Calculated properties

1. TaMoRu₃Pt₃ [#187]: PET-OMAD-S (machine-learned potential) incompressibility 292 GPa
2. Mg₂AgInSe₄ [#121], at 3 gigapascals: HSE06 calculated direct band gap 2.354 eV
3. Mg2SnGeO6 [R3]: HSE06+BSE refractive index at 589 nm including excitonic effects 1.959
4. LiCu₃ [#25]: PBEsol electronic DOS in a window of about ±0.2 eV centered on the Fermi energy 0.332 states/eV per atom, shear modulus (VRH average) 41.41 GPa, aggregate Young's modulus Y (VRH) 110.5 GPa, polarization-averaged intraband plasma energy 7.438 eV, direction-averaged ρλ 8.018 10⁻¹⁶ Ω m², Poisson's ratio (Voigt–Reuss–Hill average) 0.334